I4/mcm W2B(101) on Fm-3m Cu(111), fit 4; r2SCAN+rVV10; work of interfacial separation: 3.96 J m-2; shortest nearest-neighbour distance across the interface: 2.15 Å; contact potential difference V_CPD: -0.499 eV
Pt(100)/TlCl(100) interface; r2SCAN+rVV10 with HSE06 band edges (remark: this method failed a lab check: a barrier's change between two metals on one substrate); Ec − EF at the interface: 1.10 eV; EF − Ev at the interface: 1.17 eV
IrAs3(100)/NaBr(100) stack; r2SCAN+rVV10; work of interfacial separation: 0.281 J m-2; shortest nearest-neighbour distance across the interface: 3.06 Å; interface dipole: 0.162 eV
WC(10-10)/KYS2(0001) stack; r2SCAN+rVV10 (remark: this method failed a lab check: work of separation); work of interfacial separation: 0.450 J m-2
vertical MoS2/W0.25Mo0.75Te2 heterostructure of monolayers; r2SCAN+rVV10 with HSE06 band edges (remark: this method failed a lab check: barrier for holes); VBM of W0.25Mo0.75Te2 relative to MoS2: 1.18 eV
Ge4As2Te7(0001)/PbS(100) stack, fit 2; r2SCAN+rVV10; work of interfacial separation: 0.358 J m-2; shortest nearest-neighbour distance across the interface: 3.48 Å; interface dipole: 0.0396 eV
CuCrO2(1-102)/ZnAl2Te4(001) stack, fit 3; r2SCAN+rVV10 with HSE06 band edges; VBM of CuCrO2 relative to ZnAl2Te4: -0.714 eV; CBM of CuCrO2 relative to ZnAl2Te4: 0.350 eV
InAs/In0.1875Ga0.8125As on In0.625Al0.375As(001); HSE06 + SOC; CBM of In0.1875Ga0.8125As relative to InAs: 0.226 eV; VBM of InAs relative to In0.1875Ga0.8125As: -0.0291 eV; calculated bandgap of InAs: 0.319 eV; calculated bandgap of In0.1875Ga0.8125As: 0.516 eV
LaOF(001)/CaS(100) stack; r2SCAN+rVV10; work of interfacial separation: 1.43 J m-2; shortest nearest-neighbour distance across the interface: 2.19 Å; interface dipole: 1.18 eV
I4/mcm Fe2B(001) on Fm-3m TaC(100); r2SCAN+rVV10; work of interfacial separation: 3.08 J m-2; shortest nearest-neighbour distance across the interface: 1.78 Å; contact potential difference V_CPD: 1.74 eV
PbSe(110)/perovskite CaSnO3(100) stack; r2SCAN+rVV10; work of interfacial separation: 0.811 J m-2; shortest nearest-neighbour distance across the interface: 2.31 Å; interface dipole: -0.279 eV
ML WS2 contacted by Fe(100); r2SCAN+rVV10 with HSE06 band edges (remark: this method failed a lab check: a barrier's change between two contacts, against spectra); Ec − EF at the interface: 0.500 eV; EF − Ev at the interface: 1.57 eV
Mo(110)/InGaZnO4(11-20) interface; r2SCAN+rVV10 with HSE06 band edges (remark: this method failed a lab check: a barrier's change between two metals on one substrate); Ec − EF at the interface: -0.123 eV; EF − Ev at the interface: 3.11 eV
Pt(110)/YSF(10-10) stack; r2SCAN+rVV10 (remark: this method failed a lab check: work of separation); work of interfacial separation: 1.42 J m-2
Si2N2O(010)/RbSmSe2(10-14) stack; r2SCAN+rVV10 with HSE06 band edges (remark: 4f levels left out); VBM of Si2N2O relative to RbSmSe2: -0.936 eV; CBM of Si2N2O relative to RbSmSe2: 3.20 eV
W3Ti/ZrO2; DFT (r2SCAN) (remark: a learned potential made the glass; this method failed a lab check: effective work function on HfO₂); WF_eff: 3.85 eV
Pnma LaGaO3(100) on Pnma NdScO3(100); r2SCAN+rVV10; work of interfacial separation: 3.11 J m-2; shortest nearest-neighbour distance across the interface: 1.97 Å; interface dipole: 0.257 eV
Nb2GaC(0001)/ZrSi2(010) stack; r2SCAN+rVV10; work of interfacial separation: 5.43 J m-2; shortest nearest-neighbour distance across the interface: 2.62 Å; contact potential difference V_CPD: -0.579 eV
Cr2AlC(0001)/SrH2(001) stack; r2SCAN+rVV10 (remark: this method failed a lab check: work of separation); work of interfacial separation: 1.76 J m-2
V8N(110)/KMgH3(110) stack; r2SCAN+rVV10; shortest nearest-neighbour distance across the interface: 1.81 Å; interface dipole: 1.16 eV
SmSF(001)/KMnF3(100) stack; r2SCAN+rVV10 with HSE06 band edges (remark: 4f levels left out); VBM of SmSF relative to KMnF3: -0.268 eV; CBM of SmSF relative to KMnF3: -3.31 eV
ScAs on AlGaSb2(001); DFT (r2SCAN); specific interfacial energy: 0.932 J m-2
In(110)/CdAs2O6(10-12) interface; r2SCAN+rVV10 with HSE06 band edges (remark: this method failed a lab check: a barrier's change between two metals on one substrate); Ec − EF at the interface: 0.506 eV; EF − Ev at the interface: 3.72 eV
vertical W0.5Mo0.5Se2/HfSSe heterostructure of monolayers; r2SCAN+rVV10 with HSE06 band edges (remark: this method failed a lab check: barrier for holes); VBM of HfSSe relative to W0.5Mo0.5Se2: -0.732 eV
monolayer BiOCl on VSe2; r2SCAN+rVV10; unrelaxed work of adhesion: 0.228 J m-2; interlayer spacing at the contact: 3.33 Å; work function Φ of the contact: 5.17 eV; shift of the vacuum level caused by the 2D overlayer: 0.0133 eV
Li2S(111)/InP(111)A stack, fit 3; r2SCAN+rVV10 with HSE06 band edges; VBM of Li2S relative to InP: -1.67 eV; CBM of Li2S relative to InP: 1.27 eV
rhombohedral trifluoride-type AlF3(01−12)–Bi(0001) interface; r2SCAN+rVV10 (remark: this method failed a lab check: a work of adhesion's change between two substrates); work of separation (WoS): 0.230 J m-2; effective work of adhesion min(W_sep, 2γ_metal): 0.231 J m-2; equilibrium wetting angle θeq: 105 deg
Co2AlSi2(01-11)/tetragonal BaTiO3(100) interface; r2SCAN+rVV10 with HSE06 band edges (remark: this method failed a lab check: a barrier's change between two metals on one substrate); Ec − EF at the interface: 0.101 eV; EF − Ev at the interface: 3.18 eV
GaSb(110)/OsAl2(101) stack, fit 2; r2SCAN+rVV10; work of interfacial separation: 2.02 J m-2; shortest nearest-neighbour distance across the interface: 2.45 Å; interface dipole: -0.100 eV
Ag4SiO4(111)/CdCN2(01-12) stack; r2SCAN+rVV10 with HSE06 band edges; VBM of Ag4SiO4 relative to CdCN2: -0.552 eV; CBM of Ag4SiO4 relative to CdCN2: -2.35 eV
P-3m1 Ta2C(01-11) on P63/mmc K3As(0001); r2SCAN+rVV10 with HSE06 band edges (remark: this method failed a lab check: a barrier's change between two metals on one substrate); Ec − EF at the interface: -0.181 eV; EF − Ev at the interface: 0.910 eV
ZrB2 on BP(110); DFT (r2SCAN); specific interfacial energy: 2.74 J m-2